First-principles data

Calculations on a Pb_Ga center in ordered Ga₀.₂₅Al₀.₇₅P (space group P-43m) (atomically ordered alloy) with DFT-r2SCAN (remark: this charge state isn't settled) yield a closest lead–phosphorus distance, charge state 0 of 2.66 Å, a Pb off-site displacement, q = 0 of 0.02 Å, a closest lead–phosphorus distance, charge state -1 of 2.74 Å and a Pb off-site displacement, q = -1 of 0.03 Å.
With optB88-vdW//rev-vdW-DF2, we obtain for the reaction Rh(CH2CHCHCH2)(Cp)* + O* → Rh(CH2CHCHCH2)* + cyclo[CH(O)CHCHCHCH]* on Rh(211) (remark: this method puts whole depositions too far uphill) a Δ_rE for separately adsorbed species of -0.31 eV.
With HISS, we obtain for hydrogen interstitial near the heterointerface of an amorphous HfO₂ film on amorphous In₂O₃ (within amorphous In₂O₃, 0.9 Å off interface 1, attached to 1 O in charge state q = +1, to 1 In in charge state q = -1) (remark: one site in one model; shallow levels aren't counted) a stable charge state across the a-In₂O₃ band gap of 1 e.
Calculations on an O atom (bonded to 3 Ga; 3.31 Å from the defect) at an O vacancy with one H 3.0 Å away (charge -1; as H on metal; the missing O was bonded to 3 Ga; the metals nearest to the vacant site are Ga at 1.4 Å, Ga at 1.7 Å, Ga at 2.2 Å, Ga at 3.5 Å and Ga at 3.5 Å) in amorphous In-Ga-O with In:Ga = 1:5 with LAK on r²SCAN geometries (remark: such values missed their lab check; a learned potential made the glass; metals trap two of the electrons, and in HSE06 such forms are almost never as stable as charge +1; includes a lasting rearrangement of the glass) yield a C_Q (e²qQ/h) of ¹⁷O of 5.73 MHz.
With DFT-HSE06, we obtain for a nearest-neighbor W_Hf–V_Zr pair in ordered Hf₀.₅Zr₀.₅O₂ (space group Pc) (polar orthorhombic phase, Hf and Zr in alternate (001) planes, charge -3, spin 1/2, about C1 symmetry, nucleus: O with 1 W at 1.77 Å and 1 Zr at 2.20 Å, 1.77 Å from the atom with the most spin) a principal component of A(¹⁷O) with the smallest absolute value of 2.97 MHz, an intermediate-magnitude principal value of the ¹⁷O hyperfine tensor of -4.15 MHz, a largest-magnitude principal value of the ¹⁷O hyperfine tensor of 8.15 MHz and a core correction A_1c to the ¹⁷O Fermi-contact hyperfine coupling of -4.71 MHz.
With DFT (LDA), we obtain for yttrium and phosphorus co-doped tetragonal-phase HfO₂ (P42/nmc), at 3.12% and 3.12% of cation sites, respectively (zero stress, one Hf₃₀YPO₆₄ special quasirandom structure (SQS)) (remark: the same calculation in r2SCAN+rVV10 missed its lab check) a total energy relative to the ferroelectric orthorhombic phase (Pca21) of -20.4 meV per formula unit.
Calculations on the C adatom on the Al-terminated Al₃Ti(110) surface (C areal density 1.4 nm⁻², minimum-energy site) with rev-vdW-DF2 yield a h_C above the clean-surface top atomic plane of 0.13 Å, a C–Ti nearest-neighbour distance of 1.96 Å, a C–Al nearest-neighbour distance of 2.01 Å and a net Bader charge of C of -2.34 e.
With r²SCAN-D4//ωB97X-D3(BJ), we obtain for gaseous NiH(SH)Cl2 (remark: spin-contaminated; a species has a lower, rearranged form) a ΔE_ST (triplet minus singlet) of -1.1 kJ/mol.
Calculations on the etch step (*Ge)(*GeH)2Ge(NH2) + HF(g) → (*Ge)(*GeH)GeF(NH2) + *GeH2 (HF breaking the Ge-Ge chain bond) on Ge(110), with one H on each top Ge atom (1.36 nm² cell) with r²SCAN+rVV10 yield a newly formed Ge–F bond distance in the product state of 1.79 Å and a newly formed Ge–H bond distance in the product state of 1.54 Å.
With PBEsol on HSE06 geometries, we obtain for a nearest-neighbor B_Ga–Zn_Ga pair in hexagonal GaN (charge 0, spin 1/2, about C1 symmetry, nucleus: Ga with 4 N at 1.94 to 1.96 Å, 3.5 Å from the atom with the most spin) a ⁶⁹Ga quadrupole coupling constant of 3.21 MHz and a net unpaired spin inside the atomic Voronoi polyhedron of -0.001 electrons.
Calculations on a Hf_Al center in 2H-AlN (charge 0, spin 1/2, about Cs symmetry, nucleus: Al with 4 N at 1.87 to 1.90 Å, 5.33 Å from the atom with the most spin, mean of 2 alike) with DD-PBE0 on HSE06 geometries (remark: the isotropic part lacks core polarization) yield an a_iso(²⁷Al) of 24.5 MHz and a b(²⁷Al) = (A_∥ − A_iso)/2 of 1.20 MHz.
With HISS, we obtain for N on C's site next to interstitial N in 4H-SiC (space group P63mc) (on the hexagonal site of C, net spin 1 μB at charge +1 and 0 μB at charge 0, in a metastable form at charge +1) (remark: such values missed their lab check) a relaxation energy in charge state +1, from the equilibrium geometry of charge state 0 of 0.58 eV, a mean number of phonons emitted (Huang–Rhys factor) on relaxing in charge state +1 from the charge 0 geometry of 7.7, a ħΩ (charge +1, +1/0 configuration coordinate) of 71 meV, a relaxation energy in charge state 0, from the equilibrium geometry of charge state +1 of 0.62 eV, a mean number of phonons emitted (Huang–Rhys factor) on relaxing in charge state 0 from the charge +1 geometry of 7.7 and a ħΩ (charge 0, +1/0 configuration coordinate) of 76 meV.
With r²SCAN+rVV10, we obtain for the reaction O-H* + O-Ti(OiPr)3* → (O)2Ti(OiPr)2* + iPrOH (later ligand exchange; following O-H* + Ti(OiPr)4 → O-Ti(OiPr)3* + iPrOH; the grafted Ti is bonded to two O and one OH of the surface) on amorphous Ta₂O₅ with 4.7 OH groups per square nanometer (lateral cell area of 1.27 nm²) (remark: one patch of a glass that a learned potential made) a d(H–O) at the TS (bond formed) of 1.24 Å, a transition-state interatomic distance of the O–H bond broken in the reaction of 1.21 Å, a transition-state interatomic distance of the Ti–O bond broken in the reaction of 2.00 Å and a lower bound on the imaginary vibrational wavenumber of the transition state of 849 cm^-1.
With RPBE on r²SCAN geometries, we obtain for Ca migration by the vacancy mechanism in RuTi (space group Pm-3m) (on Ti's site, paired with a vacancy of Ti) (remark: the same calculation in r2SCAN missed its lab check; may not be converged with the cell's size; an upper bound) an activation energy of diffusion at a fixed vacancy concentration of 2.43 eV.
With optB88-vdW//rev-vdW-DF2, we obtain for the reaction Pt(acac)2(g) + 6 O2(g) → Pt(s) + 6 CO2(g) + 4 CO(g) + 7 H2(g) (acac: acetylacetonate) (remark: this method missed its lab check, putting depositions too far uphill) an electronic energy change of the reaction, ΔE of -18.77 eV, a ΔG_rxn (200 °C, each gas at 1 bar) of -26.53 eV, a ΔG_rxn (300 °C, each gas at 1 bar) of -27.84 eV and a ΔG_rxn (400 °C, each gas at 1 bar) of -29.16 eV.
With DFT-HSE06, we obtain for a nearest-neighbor W_Hf–V_O pair in baddeleyite-type HfO₂ (O site, CN = 4 (Hf), d_avg = 2.20 Å, M = 1 μB (q = +1), 2 μB (q = 0)) a configuration-coordinate difference ΔQ between the q = +1 and q = 0 equilibrium geometries of 1.96 amu^½ Å and a largest atomic displacement between the +1 and 0 charge states of 0.09 Å.